According to phonons at Γ and the response to a field (r2SCAN+rVV10), Cs1 P1 Pb1 in P63mc, No. 186 (temperature: 600, bands: hse06, carriers: holes, doping: 19) has a low-frequency dielectric constant used as input to AMSET of 11.8 and an effective POP energy of 21 meV.
At the phonons at Γ and the response to a field (r2SCAN) level, KMo2O4 in P-1 (temperature: 900, bands: hse06, carriers: electrons, doping: 19) shows a low-frequency dielectric constant used as input to AMSET of 13.3 and an effective POP energy of 43 meV.
At the phonons at Γ and the response to a field (r2SCAN+rVV10) level, SbP (antimony phosphide) in Pnma, No. 62 (temperature: 600, bands: hse06, carriers: electrons, doping: 19) shows a low-frequency dielectric constant used as input to AMSET of 20.1 and an effective POP energy of 34 meV.
At the phonons at Γ and the response to a field (r2SCAN) level, AcP (actinium phosphide) in Fm-3m, No. 225 (temperature: 600, bands: hse06, carriers: electrons, doping: 19) shows a low-frequency dielectric constant used as input to AMSET of 45.0 and an effective POP energy of 32 meV.
According to phonons at Γ and the response to a field (r2SCAN+rVV10), S4 Sn3 in C2/m, No. 12 has a low-frequency dielectric constant used as input to AMSET of 36.7 and an effective POP energy of 23 meV.
According to phonons at Γ and the response to a field (r2SCAN+rVV10), Au3 Sb4 Y3 in I-43d, No. 220 (temperature: 600, bands: hse06, carriers: holes, doping: 19) has a low-frequency dielectric constant used as input to AMSET of 29.7 and an effective POP energy of 15 meV.
At the phonons at Γ and the response to a field (r2SCAN) level, AgCuB2Se4 in P2221 shows a low-frequency dielectric constant used as input to AMSET of 10.2 and an effective POP energy of 32 meV.
According to phonons at Γ and the response to a field (r2SCAN+rVV10), As1 Au1 Te1 in C2/c, No. 15 (temperature: 600, bands: hse06, carriers: holes, doping: 19) has a low-frequency dielectric constant used as input to AMSET of 32.5 and an effective POP energy of 15 meV.
At the phonons at Γ and the response to a field (r2SCAN+rVV10) level, PbPtS in P213 (temperature: 600, bands: hse06, carriers: holes, doping: 19) shows a low-frequency dielectric constant used as input to AMSET of 43.1 and an effective POP energy of 18 meV.
According to phonons at Γ and the response to a field (r2SCAN), Cu3 Ga3 Ge4 Hg2 Te16 in P-4, No. 81 (temperature: 600, bands: hse06, carriers: electrons, doping: 19) has a low-frequency dielectric constant used as input to AMSET of 15.4 and an effective POP energy of 13 meV.
At the phonons at Γ and the response to a field (r2SCAN+rVV10) level, As1 Cs1 In1 Sb3 in P1, No. 1 (temperature: 600, bands: hse06, carriers: electrons, doping: 19) shows a low-frequency dielectric constant used as input to AMSET of 12.1 and an effective POP energy of 11 meV.
At the phonons at Γ and the response to a field (r2SCAN) level, Te2Se in P21212 (temperature: 300, bands: hse06, carriers: holes, doping: 19) shows a low-frequency dielectric constant used as input to AMSET of 13.2 and an effective POP energy of 6 meV.